First-principles data

crystal	case	theory	remark	ΔE_reaction (product adsorbed, most stable form found) [eV]
W(110) with 3.5 Br per nm² on its terrace	etch step *WBr4 + *Br → WBr5(g) (the W is an adatom, and takes Br from the terrace), 1.13 nm² cell	RPBE//r²SCAN+rVV10	not checked against measurements; a structure isn't fully relaxed	0.53